sixth transition state in the aqueous cleavage of the Si-N bond of Si(CH3)(NH2)2-NHSiH3 (a cluster model of SiCN) by HF2⁻ with NH4⁺, 3 further explicit waters, etchant at 1 mol/L, its parts already together, associative path; at this point: Si-N breaks by ωB97M-V/SMD//B3LYP-D4 -> WBI(Si–N_leaving) 0.17, IAO atomic charge at the Si centre 1.77 e, partial charge on the leaving nitrogen from intrinsic atomic orbital analysis -0.97 e
second transition state in the aqueous cleavage of the Si-N bond of Si(NH2)F2-N(SiH3)2 (a cluster model of silicon nitride) by two HF, 3 further explicit waters, etchant at 1 mol/L, its parts already together, associative path; at this point: Si-F forms and H transfer by ωB97M-V/SMD//B3LYP-D4 -> WBI(Si–N_leaving) 0.71, IAO atomic charge at the Si centre 1.94 e, partial charge on the leaving nitrogen from intrinsic atomic orbital analysis -1.34 e, Si-F Wiberg bond order (forming bond) 0.08
the second intermediate in the aqueous cleavage of the Si-N bond of Si(NHSiH3)F2-NHSiH3 (a cluster model of silicon nitride) by HF2⁻ with NH4⁺, 3 further explicit waters, etchant at 1 mol/L, its parts already together, associative path; at this point: adduct by ωB97M-V/SMD//B3LYP-D4 -> WBI(Si–N_leaving) 0.82, IAO atomic charge at the Si centre 1.94 e, partial charge on the leaving nitrogen from intrinsic atomic orbital analysis -1.18 e
third transition state in the aqueous cleavage of the Si-N bond of Si(NH2)3-N(SiH3)2 (a cluster model of silicon nitride) by H2O2 (keeping its O-O bond), 3 further explicit waters, etchant at 1 mol/L, associative path; at this point: Si-O forms and H transfer by ωB97M-V/SMD//B3LYP-D4 -> WBI(Si–N_leaving) 0.65, IAO atomic charge at the Si centre 1.69 e, partial charge on the leaving nitrogen from intrinsic atomic orbital analysis -1.32 e, Si-O Wiberg bond order (forming bond) 0.21
eighth transition state in the aqueous cleavage of the Si-N bond of Si(NH2)2-NH in the ring Si(NH2)2NH(SiH2NH)3 (a cluster model of silicon nitride) by water (helped by H3PO4), 3 further explicit waters, etchant at 1 mol/L, associative path; at this point: Si-N breaks by ωB97M-V/SMD//B3LYP-D4 -> WBI(Si–N_leaving) 0.18, IAO atomic charge at the Si centre 1.77 e, partial charge on the leaving nitrogen from intrinsic atomic orbital analysis -0.99 e
first intermediate in the aqueous cleavage of the Si-N bond of Si(NH2)(OH)2-N(SiH3)2 (a cluster model of silicon nitride) by HF with H3PO4, 3 further explicit waters, etchant at 1 mol/L, its parts already together, associative path; at this point: adduct by ωB97M-V/SMD//B3LYP-D4 -> WBI(Si–N_leaving) 0.69, IAO atomic charge at the Si centre 1.84 e, partial charge on the leaving nitrogen from intrinsic atomic orbital analysis -1.34 e, Wiberg bond index of the newly formed Si–F bond 0.44